Simulation summary

r²SCAN run on vanadium monohydride in I-4m2, spin polarization neglected finished: E_form = -0.2 eV/atom
r²SCAN run on Nd3NbO7 in Cmc21 finished: E_form = -3.5 eV/atom
r²SCAN run on NaSbSe2 in C2/c finished: E_form = -0.8 eV/atom
r²SCAN+rVV10 run on trisodium phosphate in Pmn21 finished: E_form = -2.4 eV/atom [lab value: Na3PO4 (P-421c): formation enthalpy = -1925 kJ/mol, or -2.494 eV/atom (298 K)]
r²SCAN run on ScCu4Sn in F-43m finished: E_form = -0.2 eV/atom
r²SCAN+rVV10 run on BiAlSCl4 in I-4 finished: E_form = -1.4 eV/atom
r²SCAN run on Li4Pd7Ge6 in Im-3m finished: E_form = -0.5 eV/atom
r²SCAN run on YbPd2Ge2 in I4/mmm finished: E_form = -0.8 eV/atom
r²SCAN+rVV10 run on Cs2CrSnBr6 in P4/mmm finished: E_form = -1.4 eV/atom
r²SCAN run on Pr4O4TeSe in P4/mmm finished: E_form = -3.2 eV/atom
rev-vdW-DF2 run on zinc metagermanate ilmenite finished: E_form = -1.7 eV/atom
r²SCAN+rVV10 run on KI2Cl in P2/m finished: E_form = -1.1 eV/atom
r²SCAN run on Ni5O2(OH)6 in Im-3m finished: E_form = -1.0 eV/atom
r²SCAN+rVV10 run on Tl2PbHfS4 in C2/c finished: E_form = -1.1 eV/atom
r²SCAN run on Ac3AlS6 in Cmc21 finished: E_form = -2.3 eV/atom
r²SCAN run on HfMnB4 in P6/mmm finished: E_form = -0.7 eV/atom
HSE run on beryllium phosphorus nitride in I-4 finished: E_form = -0.7 eV/atom
r²SCAN run on HfAuAl in P-6m2 finished: E_form = -0.6 eV/atom
r²SCAN run on Y4Ge2C in I4/mmm finished: E_form = -0.8 eV/atom
HSE06+D3 run on cadmium phosphorus triselenide in R-3 finished: E_form = -0.4 eV/atom
r²SCAN run on Si5H4 in Imm2 finished: E_form = 0.1 eV/atom
r²SCAN+rVV10 run on CuTi2Se4 in C2/m finished: E_form = -1.1 eV/atom
optB88-vdW run on PbGe2Se3 in Cmc21 finished: E_form = -0.3 eV/atom
r²SCAN run on Rb2Sr(TeO3)2 in R-3 finished: E_form = -1.8 eV/atom
r²SCAN run on LiPdH in P4/mmm finished: E_form = -0.4 eV/atom
r²SCAN run on BaCaSi in Pnma finished: E_form = -0.5 eV/atom
r²SCAN run on Tl4GeO4 in I-4 finished: E_form = -1.1 eV/atom
HSE run on AgZnP in F-43m finished: E_form = 0.0 eV/atom
r²SCAN+rVV10 run on GaTh3Se3 in Pm-3m finished: E_form = -1.5 eV/atom
r²SCAN run on Ni5Te4 in Pmm2 finished: E_form = -0.2 eV/atom
rev-vdW-DF2 run on KBiTe2 in R-3m finished: E_form = -0.6 eV/atom
GGA-PBEsol run on TiMoP2 in P-6m2 finished: E_form = -1.0 eV/atom